DFT results

low-density amorphous InGaZnO₄ (5.24 g/cm³), O atom (bonded to 1 In, 1 Ga and 1 Zn; 3.65 Å from the defect) at interstitial H (charge +1; as a hydroxyl; nearest metals Ga at 2.3 Å, Zn at 2.6 Å, In at 2.6 Å, Zn at 3.1 Å and Zn at 3.4 Å) by r²SCAN (remark: such values missed their lab check; a learned potential made the glass) -> ¹⁷O QCC (C_Q) 5.14 MHz, electric field gradient asymmetry parameter 0.69